compound  symmetry  case  functional  remark  result  experimental value
BaTa2O6  P4/mmm  neutral O vacancy (4-fold site), 36-atom cell  hybrid DFT (HSE06)  doubtful: the moment doesn't fit the electron count, so bands are partly filled on this k-mesh  theoretical width of the largest electronic gap close to E_F 2.135 eV; theoretical electronic gap between occupied and empty levels 0.000 eV; total spin moment m_s of the cell 1 Bohr magnetons; largest on-site spin moment 0.073 Bohr magnetons  undoped BaTa2O6 (orthorhombic): band gap = 4.1 eV
Sc3Ru2Ni  P4/mmm  (110) surface, 4.5 Å film  hybrid DFT (HSE06)  -  vacuum work function 3.87 eV  -
IrTi3O  Cmcm, orthorhombic  Pb_Ir defect, 1 out of 6  DFT (r2SCAN)  -  a 3.022 Å; b lattice parameter 10.93 Å; c-axis lattice parameter 8.314 Å; doped-site bond distance d_avg, averaged over the 8 nearest neighbours 2.798 Å; ΔV/V (per-atom volumes) 2.280 %  -
SrMg2ScAu4  R-3m  -  DFT-PBEsol  -  a 4.665 Å; c-axis lattice parameter 26.52 Å  -
Rh9La3P2  P-3m1, trigonal  -  r2SCAN+SOC  -  density of electronic states g(E) within roughly 0.4 eV on either side of the Fermi level 0.606 states/eV per atom  -
Zn3Pt  Pmmn, orthorhombic  Co_Pt defect, 1 out of 8  N12  -  density of electronic states g(E) within roughly 0.4 eV on either side of the Fermi level 0.316 states/eV per atom  -
Cs2NaMnH6  P-3m1  neutral Mn vacancy, 60-atom cell, from the pure elements  DFT (r2SCAN)  -  E_f 1.75 eV  -
ordered Cd0.5Zn0.5Te  P1, triclinic  Cu_Zn defect (site 1 of 3), 1 out of 6  DFT-PBEsol  -  ΔE_sub 1.12 eV  -
BiSn3Ag4Ba2  P-4m2, tetragonal  -  mBEEF  -  density of electronic states g(E) within roughly 0.4 eV on either side of the Fermi level 0.439 states/eV per atom  -
AlNbTi  P63/mmc, hexagonal  -  SCAN+rVV10  -  heat of formation -0.37 eV per atom  -
GaPdHf4  P4/mcc, tetragonal  Pt_Pd defect, 1 out of 4  DFT (r2SCAN)  -  a 6.641 Å; c-axis lattice parameter 5.334 Å; doped-site bond distance d_avg, averaged over the 10 nearest neighbours 2.801 Å; ΔV/V (per-atom volumes) 0.161 %  -
In2BiSbTe6  Pm, monoclinic  ultrathin sheet, 1-layer-thick film  r2SCAN+D3(BJ)  -  theoretical E_g (direct) 0.933 eV  -
PbSnPo2  R-3m  (10-10) surface, 8.0 Å film  hybrid DFT (HSE06)  -  specific surface energy 0.25 J/m^2  -
Ti3Sn  Pm-3m  Cr substituting for Sn, 1 in 8  N12  -  ΔE_sub 1.89 eV  -
InNi3  P63/mmc, hexagonal  -  PBEsol+DMFT  -  largest paramagnetic-state d-shell local moment at long times 0.180 Bohr magnetons; highest instantaneous on-site magnetic moment of the d electrons 1.003 Bohr magnetons  -
Zn3Ni2Pd  -  (110) surface slab, roughly 8 angstroms thick  DFT (r2SCAN)  doubtful  density of electronic states g(E) within roughly 0.2 eV on either side of the Fermi level 0.572 states/eV per atom  -